Computed values

* Li-Pt compound LiPt$_{2}$ in Fd-3m: DFT (PBE) (remark: doubtful) mean density of states in a window of roughly ±0.2 eV centred on E$_{F}$ 0.399 states/eV per atom
* Cd$_{2}$SSe in I2$_{1}$2$_{1}$2$_{1}$, -1% biaxial strain in the (001) plane: PET-OMat-S (machine-learned potential) strain energy 0.840 meV/atom, mean in-plane normal stress in the tension-positive convention -0.472 GPa
* elpasolite cesium sodium yttrium fluoride in Fm-3m: HSE06 hybrid DFT calculated E$_{g}$^dir 9.371 eV
* MnPTe$_{3}$, 2D sheet, -1.5% biaxial strain in its plane: DFT-LDA mean density of states in a window of roughly ±0.2 eV centred on E$_{F}$ 0.855 states/eV per atom, spin polarization near the Fermi level -55.48 %, highest spin moment of any atom 1.579 μB, average in-plane stress (tensile positive) -1.339 N/m
* titanium niobium carbide TiNbC in P3m1, -1.5% biaxial strain in the (0001) plane: DFT (PBE) cell parameter a 3.041 Å, unit cell dimension c 4.978 Å, D$_{calc}$ 6.365 g/cm^3, avg. NN distance r$_{NN}$ 2.138 Å, shortest bond length from C to its first coordination sphere 2.119 Å, longest C–neighbour distance in the first coordination sphere 2.177 Å
* TiSiO$_{4}$ (titanium orthosilicate) in Cmmm: GW (G0W0@LDA) calculated band gap 2.87 eV
* Rh2O3 in R-3c, +1.5% biaxial strain in the (10-10) plane: HSE06@PBE calculated band gap 1.88 eV [expt.: unstrained Rh2O3 (I, R-3c): band gap 1.4 eV]
* VSe (vanadium monoselenide) in Fm-3m, started as rocksalt: DFT (PBEsol) (remark: not the ground state) cell parameter a 5.208 Å, D$_{calc}$ 6.110 g/cm^3, avg. NN distance r$_{NN}$ 2.604 Å, d$_{min}$(V–any atom) 2.604 Å
* Cu-Co-Ni compound Cu$_{3}$Co$_{2}$Ni in P-3m1: DFT (PBEsol) mean density of states in a window of roughly ±0.2 eV centred on E$_{F}$ 1.001 states/eV per atom, spin polarization near the Fermi level -68.35 %, highest spin moment of any atom 1.586 μB
* Pd-Ni compound Pd$_{3}$Ni$_{4}$ in R3m, no spin: DFT-LDA (remark: doubtful) mean density of states in a window of roughly ±0.4 eV centred on E$_{F}$ 1.948 states/eV per atom
* BaPbHf2O6 in P4/mmm, -0.8% biaxial strain in the (001) plane: DFT (PBE) (remark: doubtful) hole effective mass (harmonic mean over directions) 1.614 mₑ
* MgGeAs2 in Pna21: vdW-DF-cx hole effective mass (harmonic mean over directions) 0.154 mₑ